DFT results

compound; system; theory; remark; result
amorphous Ga-Zn oxide (Ga:Zn = 1:1); "O atom (neighbours Ga at 1.91 Å (which has 4 O), Zn at 2.01 Å (5 O), Zn at 2.03 Å (4 O), Zn at 2.09 Å (4 O); 3.14 Å from the defect) at an O vacancy holding two H (charge 0; as two H on metals; the missing O was bonded to 2 Ga and 1 Zn; nearest metals Ga at 1.7 Å, Ga at 2.9 Å, Ga at 3.1 Å, Zn at 3.6 Å and Ga at 3.7 Å)"; HSE06 on r²SCAN geometries; "such values missed their lab check; a learned potential made the glass; includes a lasting rearrangement of the glass"; "quadrupole coupling C_Q of ¹⁷O 2.57 MHz; field-gradient asymmetry η 0.86"
amorphous In-Ga-O with In:Ga = 1:2; "O atom (bonded to 2 In and 1 Ga; 3.94 Å from the defect) at an O vacancy holding two H (charge 0; as two H on metals; the missing O was bonded to 3 Ga; nearest metals Ga at 1.9 Å, Ga at 2.3 Å, Ga at 2.4 Å, Ga at 2.9 Å and Ga at 3.0 Å)"; HSE06 on r²SCAN geometries; "such values missed their lab check; a learned potential made the glass"; quadrupole coupling C_Q of ¹⁷O 4.58 MHz
amorphous In-Zn-O with In:Zn = 5:1; "O atom (bonded to 3 In; 1.91 Å from the defect) at interstitial H (charge +1; as a hydroxyl; nearest metals In at 2.4 Å, In at 2.6 Å, Zn at 2.8 Å, In at 2.8 Å and In at 2.8 Å)"; r²SCAN; "such values missed their lab check; a learned potential made the glass"; "quadrupole coupling C_Q of ¹⁷O -1.80 MHz; field-gradient asymmetry η 0.82"
amorphous In2O3; O atom (bonded to 4 In at 2.14 to 2.27 Å), defect-free, quenched sample 6; HSE06 on r²SCAN geometries; "such values missed their lab check; a learned potential made the glass"; quadrupole coupling C_Q of ¹⁷O -1.47 MHz